DFT results

## amorphous InGaZnO4 with a low mass density of 5.24 g cm⁻³, O atom (bonded to 3 In at 2.09 to 2.21 Å), defect-free, quenched sample 3
r2SCAN results
remark: such values missed their lab check; a learned potential made the glass
¹⁷O C_Q: 5.79 MHz
asymmetry ηQ of the quadrupole coupling tensor: 0.18